DFT results

We ran vdW-DF3-opt1 on rhombohedral NaAgCaPbCl6 (R3, no. 146) and found that its enthalpy of mixing ΔH_mix from the R3 end members Na2CaPbCl6 and Ag2CaPbCl6 is 2.464 meV per atom.